compound  space group  system  method  remark  result
ordered Al₀.₅Ga₀.₅N  P3m1  -0.5% uniaxial deformation along [11̄00]  DFT (LDA)  -  V/N 11 A^3/atom
InGaO₃ II  -  -  DFT (LDA)  -  harmonic mean of the directional hole effective masses 1.576 m_0
W₆Ag  Fmmm  +1.6% equibiaxial strain in (100), other strain components zero  GFN1-xTB (tight binding)  -  strain energy per atom 11.93 meV per atom; mean in-plane normal stress in the tension-positive convention 6.371 GPa
La₂FeAlO₆  P4/mmm  under 6 GPa pressure  DFT-PBE  -  volumetric change -2.916 %
D03 Fe₃Ni  -  under 3 GPa pressure  CHGNet 0.3.0 (machine-learned potential)  -  V/N 11 A^3/atom
NaCuLu₂O₄  I4̄m2  -  MACE-MPA-0 (machine-learned potential)  -  wavenumber of the lowest-lying optical phonon at the Brillouin zone centre (negative if imaginary) 55.02 cm⁻¹
Ca₂TiRuO₆  I4/m  in the unit cell of Sr₂TiRuO₆  DFT-PBE  -  computed band gap Eg 0.0 eV
Hg₄Zn₄S₅Se₃  Cm  -  DFT-PBEsol  doubtful: the gap is so narrow that the bands may be inverted  harmonic mean of the directional hole effective masses 0.118 m_0